First-principles data

When the GaSb/In₀.₅Ga₀.₅As₀.₂₅Sb₀.₇₅ interface on GaSb(001) is calculated with HSE06 + SOC, the electron barrier from the first layer into the second is -0.372 eV, the hole barrier from the first layer into the second is 0.013 eV, the calculated first layer's gap is 0.589 eV and the calculated second layer's gap is 0.230 eV. We ran r2SCAN+rVV10 on the IrO₂ (100) (P4₂/mnm)/BaSrTi₂O₆ (100) (I4mm) [perovskite (110)] interface and found that its shortest distance across is 1.97 Å and its interface dipole is 1.68 eV. We ran r2SCAN+rVV10 with HSE06 band edges on ZnGa₂O₄ (110) (Fd3̄m)/Ag₂SO₄ (011) (Fddd) and found that its valence offset (film less substrate) is -0.77 eV and its conduction offset (film less substrate) is 0.49 eV. When the CdSe (0001)/HfPd₃ interface is calculated with r2SCAN, the interface energy is 0.85 J/m². We ran HSE06 on As substituting for Ge or Si at the NiSi₀.₅Ge₀.₅(101̄)/Si₀.₅Ge₀.₅(111) interface (1.88×10¹⁴ per cm²) (remark: an idealized interface; the same calculation in r2SCAN failed its lab check) and found that its segregation energy (from the interior of Si0.5Ge0.5) is -1.18 eV, its segregation energy (from the interior of NiSi0.5Ge0.5) is -0.66 eV, its partition energy (inside NiSi0.5Ge0.5 less inside Si0.5Ge0.5) is -0.52 eV and its shift of the electron barrier (doped less clean) is 0.06 eV. When W(110) on Sc2Si2O7(110) (thortveitite structure) is calculated with r2SCAN+rVV10, the spacing is 2.07 Å. We ran r2SCAN+rVV10 on the ZrN (100) (Fm3̄m)/YF₃ (010) (Pnma) interface and found that its shortest distance across is 2.28 Å and its interface dipole is -0.19 eV. We ran a dielectric-dependent hybrid + SOC on the KSb₀.₅Ta₀.₅O₃/PbTi₀.₅Zr₀.₅O₃ interface on KNbO₃(001) (remark: this method failed a lab check: barrier for electrons) and found that its electron barrier from the first layer into the second is -0.368 eV. We ran r2SCAN+rVV10 on Cmcm V2B3(010) on F-43m ZnTe(110) (remark: this method failed a lab check: work of separation) and found that its work of separation is 2.01 J/m². We ran r2SCAN+rVV10 with HSE06 band edges on P63/mmc Er(0001) on Cc Cu2SiS3(010) (remark: this method failed a lab check: a barrier's change between two metals on one substrate; 4f levels left out) and found that its electron barrier is 1.06 eV and its hole barrier is 1.45 eV. We ran r2SCAN+rVV10 on the Cu₃Al (100) (Pmmn)/YPO₄ (110) (I4₁/amd) interface (remark: this method failed a lab check: work of separation) and found that its work of separation is 0.63 J/m². When the SrSnO₃/PbHfO₃ interface on Sr₀.₅Pb₀.₅Hf₀.₅Sn₀.₅O₃(001) is calculated with a dielectric-dependent hybrid + SOC, the hole barrier from the first layer into the second is -1.382 eV, the calculated first layer's gap is 4.143 eV and the calculated second layer's gap is 3.565 eV. When CoAl(110) on NaF(110) (rock salt structure) is calculated with r2SCAN+rVV10 with HSE06 band edges, the electron barrier is 2.67 eV. We ran r2SCAN with HSE06 band edges on the 6H-SiC (0001)/LaB₆ interface (remark: this method failed its lab check) and found that its electron barrier is -0.91 eV and its hole barrier is 3.82 eV. We ran r2SCAN+rVV10 on C2/m NbSb2(001) on Cmc21 Bi2SiO5(100) and found that its shortest distance across is 1.85 Å and its interface dipole is -0.03 eV. We ran r2SCAN on largely disordered IrY on amorphous Al2O3 with 2 O/nm² between them (remark: a learned potential made the glass; this method failed its lab check) and found that its effective work function is 3.527 eV.